First-principles data

| Crystal | Symmetry | Theory | Calculated band gap [eV] |
|---|---|---|---|
| Zn2GaO2N | Cmc21 | DFT-HSE06 | 2.64 |
| WMoO4 | Cmmm | r²SCAN+U | 0.43 |